Simulation summary

Calculations on C5Zr6 (C2/m, no. 12) with r²SCAN yield a shear elastic modulus of 147 GPa and an E of 352 GPa.

With the study of doping limits (r²SCAN, against HSE06's band edges), we obtain for Ag2MgSiTe4 (I-4, no. 82) a p-type doping limit relative to the valence band maximum of 0.22 eV and an n-type doping limit below the conduction band minimum of 0.948 eV.

With r²SCAN, we obtain for Hf15O56SbY16 (R-3m, no. 166) a ρ_calc of 7.46 g cm⁻³, a formation energy with respect to competing phases of 49 meV/atom, a cohesive energy of 7.42 eV atom⁻¹ and a density of states at the Fermi level of 0.06 per eV per atom.

Calculations on the (40-1) face of Sb4Se3Te3 (Cm, no. 8) with r²SCAN+rVV10 yield an E_surf of 0.3 J/m2.

With r²SCAN, we obtain for B24O48Sc7W (P1, no. 1) an average volume per atom of 11 Å³ per atom.

With r²SCAN, we obtain for an interstitial Al atom in CoFe7 (Im-3m, no. 229) (remark: with one Fe atom pushed out of its site, sensitive to the k-mesh, with the framework broken) an Al binding energy (one added atom) of -4.38 eV.

With r²SCAN, we obtain for an interstitial Co atom in HfN5Zr5 (C2/m, no. 12) a Co binding energy (one added atom) of -1.89 eV, an effective volume of one added cobalt atom of 9.9 Å^3 and a change in total magnetic moment of the cell on adding one Co atom of 0.00 μ_B.

Calculations on the (100) face of C5Ca4CuNi2 (C2/m, no. 12) (non-spin-polarized) with r²SCAN yield an E_surf of 1.0 J/m2.